| formula | space group | system | method | remark | result |
|---|---|---|---|---|---|
| CHCHCHCC* dissociation to CHCHCH* and C2* on the silicon-terminated hexagonal MoSi2(10-11) surface | - | - | harmonic transition-state theory on optB88-vdW//rev-vdW-DF2 | the same calculation in rev-vdW-DF2 missed its lab check on barriers | decadic logarithm of the forward rate coefficient in s⁻¹ at 200 °C -11.2; decadic logarithm of the forward rate coefficient in s⁻¹ at 300 °C -7.0; decadic logarithm of the forward rate coefficient in s⁻¹ at 400 °C -4.0; lg(k_rev/s⁻¹) at 300 °C, site-normalised, unit coverages -2.8 |
| bare Cu(111) surface relative to amorphous Ta2O5 with 4.7 OH nm⁻² | - | initial uptake of methoxo(methyl)bis(methylcyclopentadienyl)hafnium with no inhibitor, p_precursor = 10 Pa | transition-state theory on optB88-vdW//r2SCAN+rVV10 (no better than guessing on published processes) | r2SCAN+rVV10 missed its lab check on sticking probabilities; first steps on ideal surfaces, not a film's selectivity; one patch of a glass that a learned potential made; the limits are for a further step that takes 1 s or no time; the slab has a lower form; this approach missed its lab check on selectivity; uptake on Cu(111) may be too high | lower bound on log10 of the ratio of uptake rates, Cu(111) to Ta2O5, at 150 °C -10.3; lower bound on log10 of the ratio of uptake rates, Cu(111) to Ta2O5, at 250 °C -9.7; lower bound on log10 of the ratio of uptake rates, Cu(111) to Ta2O5, at 350 °C -9.3; log10(uptake rate on Cu(111) / uptake rate on Ta2O5) at 150 °C, upper limit -2.1; log10(uptake rate on Cu(111) / uptake rate on Ta2O5) at 250 °C, upper limit -3.1; log10(uptake rate on Cu(111) / uptake rate on Ta2O5) at 350 °C, upper limit -3.7 |
| TiN (titanium nitride) | Fm-3m | palladium-for-titanium substitution | PBEsol on r2SCAN geometries | not checked against measurements | dissolution energy of Pd with elemental bulk Pd and Ti as reference states 6.35 eV |
| zinc-blende BP | F-43m | - | PBEsol (partly with r2SCAN force constants) + 3- and 4-phonon and isotope scattering | not checked against measurements | average phonon scattering rate at 1.5 THz and 300 K 2.4 ns⁻¹; average phonon scattering rate at 2 THz and 300 K 3.3 ns⁻¹; average phonon scattering rate at 3 THz and 300 K 6.2 ns⁻¹; average phonon scattering rate at 4 THz and 300 K 6.2 ns⁻¹; average phonon scattering rate at 6 THz and 300 K 13 ns⁻¹; average phonon scattering rate at 8 THz and 300 K 41 ns⁻¹ |